| formula | system | functional | remark | result |
|---|---|---|---|---|
| C2 dissociation (C2* → 2 C*) over Ir(111) | - | harmonic transition-state theory on rev-vdW-DF2 | this method missed its lab check on barriers | log10 of the forward rate coefficient in s⁻¹ at 200 °C 2.8; log10 of the forward rate coefficient in s⁻¹ at 300 °C 4.6; log10 of the forward rate coefficient in s⁻¹ at 400 °C 5.8; log10 of the reverse rate coefficient in s⁻¹ per surface site at 300 °C, for unit coverages of the reacting species -3.3 |
| amorphous InGaZnO_x (In/Ga/Zn molar ratio 1/1/4) | O atom (bonded to 1 Ga and 3 Zn; 2.85 Å from the defect) at an O vacancy (charge +2; the missing O was bonded to 1 In and 3 Zn; nearest metals Zn at 2.0 Å, Zn at 2.3 Å, In at 2.4 Å, Zn at 2.6 Å and Zn at 3.3 Å) | DFT (r2SCAN) | such values missed their lab check; a learned potential made the glass | ¹⁷O NMR quadrupolar coupling parameter C_Q -2.41 MHz; asymmetry parameter η of the electric field gradient tensor 0.47 |
| amorphous Si3N4 surface with 4.3 NH2 nm⁻² and 4.3 NH nm⁻² | full inhibitor layer of imidazole (bound by imidazole → C3H3N2* + H*, opening a bond of the surface), 1.16 nm² cell, 1.7 molecules per nm² | ωB97M-V//r2SCAN+rVV10 | r2SCAN+rVV10 missed its lab check on layers' densities and losses; one more molecule would fit; one patch of a glass that a learned potential made; sensitive to the site; the slab has a lower form; this layer may not form | mean reaction energy per molecule -1.35 eV; ΔE for re-adding the most weakly bound molecule to the layer -1.28 eV |
| SiH2F2 adsorbed on Si-terminated ZrSi2(021) (axes c < a < b) | - | r2SCAN+rVV10//rev-vdW-DF2 | the same calculation in rev-vdW-DF2 missed its lab check on binding energies | ΔG of adsorption at 200 °C and a pressure of 10 Pa, harmonic adsorbate model 0.79 eV; ΔG of adsorption at 300 °C and a pressure of 10 Pa, harmonic adsorbate model 1.02 eV; ΔG of adsorption at 400 °C and a pressure of 10 Pa, harmonic adsorbate model 1.25 eV |
| TiNI3* dissociation into TiI3* and N* on the N/Ti-terminated TiN(100) surface | - | harmonic transition-state theory on optB88-vdW//rev-vdW-DF2 | the same calculation in rev-vdW-DF2 missed its lab check on barriers | log10 of the forward rate coefficient in s⁻¹ at 200 °C -19.2; log10 of the forward rate coefficient in s⁻¹ at 300 °C -13.5; log10 of the forward rate coefficient in s⁻¹ at 400 °C -9.4; log10 of the reverse rate coefficient in s⁻¹ per surface site at 300 °C, for unit coverages of the reacting species 8.7 |
| a shorted capacitor of polar (Pca21) Hf0.5Zr0.5O2 (111) between Ag(111) electrodes | 6 cation planes thick, ordered alloy, fcc Ag strained to fit the film, abrupt single-domain model, polarization counted from cubic fluorite, at the interface that the polarization points away from | r2SCAN+rVV10 | not checked against measurements; the electrode is strained by up to 6.6%; an electrode reconstructed | area-normalised count of contacts from film oxygen to electrode silver 6.6 per nm²; minimum O(film)–Ag(electrode) interatomic distance d_min 2.19 angstrom; ⟨d⟩ of O(film)–Ag(electrode) contacts 2.34 angstrom; area-normalised count of contacts from film zirconium to electrode silver 6.6 per nm²; minimum Zr(film)–Ag(electrode) interatomic distance d_min 3.34 angstrom; ⟨d⟩ of Zr(film)–Ag(electrode) contacts 3.46 angstrom |
| a-SiO2 with an OH site density of 4.1 sites/nm² | reaction O-H* + MoCl5 → O-MoCl4* + HCl at a full inhibitor layer of benzotriazole (bound by benzotriazole + OH* → C6H4N3* + H2O; 2.1 per nm²), less one molecule per cell,, 1.45 nm² cell, gas at 10 Pa | transition-state theory on rev-vdW-DF2//r2SCAN+rVV10 | not checked against measurements; one patch of a glass that a learned potential made; the reference layer relaxed to a lower form; the slab has a lower form; with estimated vibrations | Arrhenius activation energy at 400 °C, relative to the adsorbed state 0.75 eV; log k (base 10, k in s⁻¹) for the surface reaction from the adsorbed state at 400 °C 7.6; log10(k_−1/s⁻¹) for the reverse step at 400 °C 10.8; log10 of the reaction probability per impingement at T = 400 °C -4.0 |
| SiH2(NHtBu)2 adsorbed on 4H-SiC(0001), with one OH on each top Si atom | coverage 0.56 per nm², intact | r2SCAN+rVV10 | not checked against measurements; an idealized termination | adsorption energy (negative if bound) -0.70 eV |
| gallium nitride (GaN) | O substitutional on N (O_N), charge +1, C3v symmetry, atom: the defect's O, with 4 Ga as neighbours | DFT (r2SCAN) | - | ωE (stiffest axis, all other atoms clamped) 440 cm^-1; Einstein wavenumber along the intermediate principal axis (all other atoms fixed) 440 cm^-1; lowest vibrational wavenumber from the single-atom partial Hessian (all other atoms frozen) 436 cm^-1 |
| removal of one chlorine atom from an isolated MgFCl molecule to leave MgF | - | CCSD(T)//ωB97X-D3(BJ) | not checked against measurements | energy required to break the bond at T = 0 K 4.74 eV |
| Si(100)-(2×1):OH,H (one pair per dimer, OH confined to one side of the dimer row) | MoO2Cl2 adsorbed on a full inhibitor layer of (dimethylamino)trimethylsilane (bound by SiMe3(NMe2) + H* → SiC3H9* + C2H7N; 3.4 per nm²), less one molecule per cell,, 1.18 nm² cell, gas at 10 Pa | transition-state theory on HSE06-D3(BJ)//r2SCAN+rVV10 | not checked against measurements; with estimated vibrations | common logarithm of the fraction of sites occupied by the intact molecule at equilibrium at 400 °C, disregarding reactions -7.1 |
| one Pt atom on free-standing monolayer 1T-PtS2 with one S vacancy in the upper face | - | rev-vdW-DF2 on r2SCAN+rVV10 geometries | not checked against measurements | activation energy for passing through the sheet from above, starting from the landing site 3.64 eV; bottom-to-top penetration barrier (Eb) from the as-landed adsorbed state 1.91 eV |
| Co(0001) with one atom added on the surface | reaction Co* + 2 HCl(g) + 2 PMe3(g) → CoCl2(PMe3)2(g) + H2(g) at the added Co atom (originally bonded to 3 Co), 1.31 nm² cell | r2SCAN+rVV10 | not checked against measurements; another spin state is close in energy | overall reaction energy per removed atom -2.97 eV |
| non-crystalline In2O3 | O atom (bonded to 4 In at 2.23 to 2.26 Å), defect-free, quenched sample 4 | LAK on r2SCAN geometries | such values missed their lab check; a learned potential made the glass | ¹⁷O NMR quadrupolar coupling parameter C_Q -1.79 MHz |
| a-InGaZnO4 at a low density of 5.53 g/cm³ | In atom (neighbours O at 2.07, 2.12, 2.18 and 2.34 Å; nearest metal Ga at 3.28 Å; 2.12 Å from the defect) with the most spin in its sphere at an O vacancy holding one H (charge 0; as H on metal; the missing O was bonded to 4 In; nearest metals In at 2.1 Å, In at 2.2 Å, In at 2.6 Å, In at 2.7 Å and Ga at 3.6 Å) | LAK on r2SCAN geometries | a learned potential made the glass; this form is never the stable one in HSE06 | local s spin magnetization inside the PAW sphere 0.095 electrons; p spin population ρp inside the atom's PAW sphere 0.090 electrons; d contribution to the atomic spin moment inside the PAW sphere 0.005 electrons |
| the reaction MoH2(Cp)* → MoH2* + (Cp)* on Mo(321) | - | harmonic transition-state theory on r2SCAN+rVV10//rev-vdW-DF2 | the same calculation in rev-vdW-DF2 missed its lab check on barriers; the barrier may be far too high, as the path may not begin at the reactant's lowest pose; DFT didn't follow the whole path | log10 of the forward rate coefficient in s⁻¹ at 200 °C -1.7; log10 of the forward rate coefficient in s⁻¹ at 300 °C 1.2; log10 of the forward rate coefficient in s⁻¹ at 400 °C 3.1; log10 of the reverse rate coefficient in s⁻¹ per surface site at 300 °C, for unit coverages of the reacting species -0.6 |